## CaIn2Sb (P4/mmm), at 1.5 GPa
PBEsol results
average DOS within approximately ±0.2 eV of the Fermi level: 0.443 states/eV per atom
mean magnitude of the group velocity on the Fermi surface: 7.559 10⁵ m/s

## monoclinic NiPdGe2 (#11)
TASK results
average DOS within approximately ±0.2 eV of the Fermi level: 0.310 states/eV per atom